Computed values

| crystal | symmetry | system | theory | remark | result |
|---|---|---|---|---|---|
| LiInMo3O8 | P3m1 | Li on In's site | r²SCAN with HSE06 band edges | further charges may be stable | transition level above valence band (-1/-2) 1.00 eV; transition level below conduction band (-1/-2) 1.68 eV |
| rutile SnO₂ | - | complex formed by In incorporated on the Sn sublattice and In incorporated on the Sn sublattice | HSE | - | net spin moment (charge 0) 2 μB; net spin moment (charge -1) 1 μB; net spin moment (charge -2) 0 μB |
| La₃Ir₂ | R3̄, #148 | La diffusing interstitially, path: the easiest that leads in all three directions | r²SCAN on a learned potential's paths | - | migration barrier in all three directions 0.63 eV |
| AgNTe₂ | Cmmm, #65 | (101) surface, outermost layer N, subsurface 2 Te | r²SCAN+rVV10 | - | work function 4.8 eV |
| CaBiRuO₆ | P3̄1c, #163 | (0001) surface, outermost layer a half-occupied layer of Ca, subsurface 3 O, from the bulk band edges | HSE | - | electron affinity 6.3 eV |
| ZnSnSbP | Cc | (010) surface, ending in SnSb over P, from the bulk band edges | HSE | - | electron affinity 4.0 eV |
| rhombohedral Bi₂Se₃ | R3̄m, #166 | H interstitial, at the chemical potential limit most favorable to the defect | r²SCAN+rVV10 with HSE06 band edges | - | formation energy with Fermi level in mid gap 1.12 eV |
| Rb₃Cu₂Cl₇ | Ccce, #68 | (001) surface, outermost layer 2 Cl, subsurface Rb₃Cu₂Cl₃ | r²SCAN+rVV10 | - | outer atoms move out from slab middle (Cl) -0.03 Å |
| rutile GeO2 | P42/mnm | Al on Ge's site next to N on O's site | HSE | Al_Ge–N_O(+4) may not be converged | net spin moment (charge +4) 0 μB |
| Ba₂PtZrO₆ | Fm3̄m, #225 | N incorporated on the O sublattice | r²SCAN with HSE06 band edges | - | transition level above valence band (+1/0) 1.29 eV; transition level below conduction band (+1/0) 2.02 eV; transition level above valence band (0/-1) 1.71 eV; transition level below conduction band (0/-1) 1.60 eV |
| ZnIn₂TeSe₃ | P1, #1 | - | r²SCAN+rVV10 with HSE06 band edges | - | p type limit above valence band 0.70 eV; n type limit below conduction band 0.14 eV |
| Sc₂O₃ | Ia3̄, #206 | vacancy-mediated Al diffusion on the Sc sublattice, bixbyite, charge state -3 | r²SCAN | - | migration barrier (in all three dimensions) 2.07 eV; top of the highest hop in which the guest moves 2.01 eV |